Cu2AgIr in P2/m; MS0 (remark: doubtful: it includes the strain energy of another functional's geometry); formation energy per atom 0.3 eV per atom
Zn2CdPBr3 in Pm; DFT-PBEsol (remark: without LO-TO splitting); ω_max(Γ) 393 cm^-1
HfCaN2 in I-42d; hybrid DFT (HSE06); calculated band-gap energy 3.6 eV
Sc2As in P-62m; DFT-PBEsol (remark: doubtful: the average over energy may be far from the value at the Fermi level itself, and can even change the other way); DOS near EF (about ±0.2 eV) 1.241 states/eV per atom
Fe4LaSr3C4 in I4mm, constrained to the Ca3LaFe4C4 lattice; HISS; DOS near EF (about ±0.4 eV) 0.361 states/eV per atom
LaCd4Ba in F-43m; DFT-PBEsol; wavenumber of the lowest-lying optical phonon at the Brillouin zone centre (negative if imaginary) 67.08 cm^-1; e-ph coupling constant 0.535; average distance an electron travels between collisions at 300 K 4.221 nm
TaW3 in Pm-3n; EAM (force field); mean atomic volume 17 Å³/atom
PbCdSTe in R3m; DFT-PBEsol; formation energy per atom -0.4 eV per atom
TiZrPb2O6 in Cm, (010) biaxial strain, ε = -4.5%; DFT (r2SCAN); strain energy 45.36 meV/atom; direction-averaged in-plane stress σip (positive for tension) -12.50 GPa
Zn3PbSSe3 in Pmm2; DFT-PBEsol (remark: without LO-TO splitting); ω_max(Γ) 285 cm^-1
Sc2CF2 in R-3m, (0001) biaxial strain, ε = +2.25%; mTASK; calculated smallest direct gap 2.573 eV
Ni5Hf in Cmmm, (100) biaxial strain, ε = +3%; hybrid DFT (HSE06); mean atomic volume 12 Å³/atom
NbSi3C4 in P3m1; DFT-PBEsol; bulk modulus B0 212 GPa
TiLaBN in P4/nmm; DFT (r2SCAN); mean atomic volume 15 Å³/atom
Ti2Rh2Co3Ni in Fmmm, -1.2% uniaxial strain along [001]; rev-vdW-DF2; DOS near EF (about ±0.2 eV) 1.134 states/eV per atom
wurtzite AlN in P63mc; DFT (r2SCAN); unit cell dimension a 3.107 Å; c 4.978 Å; mass density 3.271 g/cm^3; avg. NN distance rNN 1.888 Å; shortest N–neighbor distance in the first coordination shell 1.888 Å; maximum first-shell bond length around nitrogen 1.900 Å [experiment: a = 3.112, c = 4.982 Å (300 K), density 3.26 g/cm³ (point group 6mm)]